Calculated properties

TiSn9O20 [C2/m], Cl on O's site, site 4i at 0.06 0 0.25, in the growth that favours it most / r2SCAN with HSE06 band edges (remark: further charges may be stable) / formation energy with the Fermi level at midgap: 0.98 eV
kieserite (MgSO4·H2O), substitutional copper on the magnesium site (Cu(Mg)), in the growth that favours it most / r2SCAN with HSE06 band edges / formation energy with the Fermi level at midgap: 0.08 eV
monoclinic hafnium dioxide, substitutional arsenic on the hafnium site (As(Hf)), in the growth that favours it most / r2SCAN with HSE06 band edges / formation energy with the Fermi level at midgap: 0.84 eV
Ca2Ge7O16 [P-4b2], V on Ge's site, site 4g at 0.37 0.87 0, in the growth that favours it most / r2SCAN with HSE06 band edges / formation energy with the Fermi level at midgap: 0.41 eV